Computed values

orthorhombic ZnGeN2(110) in No. 33 was studied in r2SCAN (remark: may be polar), where its surface energy equals 1.95 J m⁻².
The (310) surface of Hg3BeTe4 in P-43m was studied in r2SCAN (remark: perhaps lowered by a distortion), where its surface energy equals 0.21 J m⁻².
Within r2SCAN, orthorhombic Al5Sb3Te3(121) in No. 25 is found to have a surface energy of 0.56 J m⁻².
perovskite MnCaO3(100) in No. 62 was studied in r²SCAN+U, where its surface energy equals 1.39 J m⁻².
Within r2SCAN, hexagonal SnIrZr(20-21) in No. 189 is found to have a surface energy of 1.54 J m⁻².
Within r2SCAN, alpha-Hf(11-22) is found to have a surface energy of 2.20 J m⁻².
Within r2SCAN, the (100) surface of Sr2GaSnN in P21/m is found to have a surface energy of 0.59 J m⁻².
Within r2SCAN, orthorhombic MgF2(121) in No. 61 is found to have a surface energy of 0.67 J m⁻².